First-principles data

OFR2 gives HfFe5 in F-43m (pressurized to 5 GPa) a N(E) within ~0.2 eV of EF of 0.639 states/eV per atom, a degree of spin polarisation around EF of -16.97 % and a largest atomic spin magnetic moment of 2.880 Bohr magnetons.
PBEsol predicts that Hg6ZnS2Se5 in R3m (+3.38% shear strain between [0001] and [1-100]) has an energy relative to the unstrained structure of 1.322 meV atom⁻¹ and a shear stress σs of 0.467 GPa.
r2SCAN0 gives Sr5Se4Te in Immm (under uniaxial strain of +3.6% in the [001] direction) a calculated band gap of 3.60 eV.
PBEsol gives rhombohedral Ni3C (-1% equibiaxial strain in (10-10)) a calculated band gap of 0.00 eV.